First-principles data

Task: estimate the r2SCAN result for an O atom (bonded to 2 In and 1 Ga; 2.50 Å from the defect) at interstitial H (charge +1; as a hydroxyl; nearest metals In at 2.6 Å, Zn at 2.7 Å, In at 2.8 Å, Ga at 3.0 Å and In at 3.1 Å) in amorphous InGaZnO4 of low density (5.53 g/cm³) (remark: such values missed their lab check; a learned potential made the glass).
Answer: quadrupole coupling C_Q of ¹⁷O 5.30 MHz and field-gradient asymmetry η 0.60

Q: What does r2SCAN give for hydrogen interstitial (H_i) in a-In-Ga-Zn-O with In:Ga:Zn = 3:1:1 (averaged over sites) (remark: a learned potential made the glass; not checked against measurements)?
A: The lowest single-hop barrier (charge +1, the proton moves to another O) is 0.60 eV.

Task: estimate the rev-vdW-DF2//r2SCAN+rVV10 result for SiH2I2 adsorbate on β-phase Si3N4(0001) with 6.0 F and 6.0 NH per nm² (0.67 intact molecules per nm²) (remark: not checked against measurements).
Answer: adsorption energy (negative if bound) -0.39 eV

Task: estimate the transition-state theory on r2SCAN on r2SCAN+rVV10 geometries result for one NH3 molecule in organosilicate glass (SiCOH) with 25% of its bridges as Si-CH2-Si (Si32C16O48H32 model) (remark: not checked against measurements; the glass is a bond-switching model; uncertain by an order of magnitude or more; a real film may be far more permeable; in some cells a lower path may be missing, or the top is approximate, as no saddle converged, or what the saddle joins is unconfirmed).
Answer: log10 of the permeability in mol/(m s Pa) (dilute gas, 200 °C, median over 5 cells) -21.2 and log10 of the permeability in mol/(m s Pa) (dilute gas, 400 °C, median over 5 cells) -19.2

Task: estimate the r2SCAN result for the Zr impurity in the bcc-Mo Σ3(110) twist GB (areal solute density 1/0.84 nm⁻²) (remark: this method missed its lab check).
Answer: segregation energy from a substitutional site in bulk Mo (negative if bound) (most stable site) 0.02 eV

Q: What does PBEsol ΔSCF on r2SCAN+rVV10 geometries give for a C atom (bonded to 2 O and C) of intact adsorbed acetic acid on (2×2)-O_hcp/Ru(0001) at θ_O = 0.25 (coverage = 0.99/nm2)?
A: The core-level C 1s binding energy (from the Fermi level, calibrated to one measured line) is 287.58 eV.

Q: What does HISS give for an O vacancy holding two H in amorphous In-Ga-Zn oxide (In:Ga:Zn = 3:1:2) (averaged over sites) (remark: a learned potential made the glass; not checked against measurements; in r2SCAN it would probably ionise first at some sites; a larger cell would probably lower r2SCAN's barrier at most sites)?
A: The lowest single-hop barrier (charge 0, from two H on metals to H2) is 1.30 eV.

Task: estimate the PBE0-D3(BJ)/SMD//B3LYP-D4 result for the aqueous oxidation of the Si-Si bond of SiH2(OH)-SiH2CH3 (a cluster model of carbon-doped silicon) by peracetic acid (explicit solvation by 3 extra waters, 1 molar etchant, oxidation in more than one elementary step) (remark: this method missed its lab check).
Answer: Gibbs energy of the reactant complex relative to the separated reactants (25 °C) 16.4 kJ/mol, Gibbs energy of the first intermediate relative to the separated reactants (adduct, 25 °C) 69.8 kJ/mol, Gibbs energy of the second intermediate relative to the separated reactants (adduct, 25 °C) 39.1 kJ/mol, Gibbs energy of the third transition state relative to the separated reactants (2 Si-O bonds form, Si-Si breaks and O-O breaks, 25 °C) 64.7 kJ/mol and Gibbs energy of the product complex relative to the separated reactants (25 °C) -511.7 kJ/mol

Task: estimate the binary-encounter-Bethe (BEB) theory on Hartree-Fock orbitals with an ωB97M-V threshold result for gaseous SiMe(NCO) (name: (isocyanato)(methyl)silicon) (remark: not checked against measurements).
Answer: peak total electron-impact ionization cross section 10.1 Å² and electron energy at the peak of the ionization cross section 76 eV

Task: estimate the r2SCAN result for cleavage along a (111) plane doped with Sn at Si sites in Si (elemental silicon) (Fd-3m, no. 227) (tin sheet concentration 1.95/nm², equivalent to 1 in every 4 primitive planar cells, neutral supercell, split at an interlayer distance of 2.36 Å).
Answer: largest atomic magnetic moment (at a rigid opening of 1.4 Å) 0.10 μB, largest atomic magnetic moment (at a rigid opening of 2.2 Å) 0.30 μB and largest atomic magnetic moment (rigidly separated, far apart) 0.33 μB

Q: What does HSE06-D3(BJ)//r2SCAN+rVV10 give for the etch step *ZrF5 + *O + HF(g) + HF(g) → *ZrF5-F + *O-H + HF(g) (HF splitting its H-F bond over ZrF5 and O, with a second HF as the proton's relay) on fluorinated monoclinic ZrO2(-111), with 18.0 F per nm² (1.33 nm² surface cell) (remark: the surface is metastable, as it has a lower form)?
A: The calculated gap of the thin slab with its surface states (before the step) is 5.85 eV, the highest occupied level of the slab (before the step, relative to vacuum) is -10.49 eV and the lowest unoccupied level of the slab (before the step, relative to vacuum) is -4.64 eV.

Task: estimate the r2SCAN result for a free-standing 1.75 nm thick (0001) film of MoP (P-6m2) (11 atomic layers, both faces P-terminated, 300 K, current along [1-100]) (remark: not checked against measurements).
Answer: ballistic conductance per width 11.3 G₀/nm, ballistic conductance per cross-sectional area 0.501 ×10¹⁵ S/m², ratio to the bulk's ballistic conductance per area 0.845 and ratio to the bulk's conductivity (at the same constant relaxation time) 0.524

Q: What does one-shot HSE06 on r2SCAN+rVV10 orbitals and geometries give for a free-standing (111) film of 4 cation layers cut from polar orthorhombic (Pca21) HfO2 (polar axis c, 1×2 cell, with 1 × (O²⁻ added on the positive face and O²⁻ taken off on the negative face) per 90 Å² cell) (remark: not checked against measurements)?
A: The surface energy (mean of both faces) is 1.30 J/m², the energy relative to the bulk monoclinic (P21/c) phase is 525.9 meV per cation, the energy of the crystal that it was cut from relative to the bulk monoclinic (P21/c) phase is 71.9 meV per cation, the energy change from the bare film (per pair of charges put on the faces, negative if favorable) is -0.326 eV and the change in ionisation energy from the bare film (from the bulk band edge, mean of both faces) is 0.06 eV.

Task: estimate the r2SCAN+rVV10 result for triethylaluminium adsorbed on a full inhibitor layer of (dimethylamino)trimethylsilane (bound by SiMe3(NMe2) + H* → SiC3H9* + C2H7N; 2.8 per nm²) on amorphous SiO2 with 4.1 OH per nm² (1.45 nm² cell) (remark: one patch of a glass that a learned potential made; the slab has a lower form).
Answer: shortest distance from the molecule's Al to an inhibitor's C 2.63 Å, height of the precursor's Al above the undisturbed layer's top heavy atom 0.9 Å and net Bader charge of the adsorbed molecule 0.00 e

Task: estimate the PBE0-D3(BJ) result for gaseous [GaCl2(OiPr)]2.
Answer: Ga-Cl distance (centre to ligand) 2.129 Å, Ga-O distance (centre to ligand) 1.902 Å, intrinsic atomic orbital charge on the central Ga 0.92 e, Bader charge on the central Ga 1.79 e and distance between the two central atoms 2.892 Å

Q: What does RPBE give for a Rh_{Co} center in B20 cobalt monosilicide (P213, no. 198) (remark: not checked against measurements)?
A: The lowest principal value of the elastic dipole (positive if it expands the crystal) is 6.4 eV, the middle principal value of the elastic dipole (positive if it expands the crystal) is 6.4 eV and the highest principal value of the elastic dipole (positive if it expands the crystal) is 7.6 eV.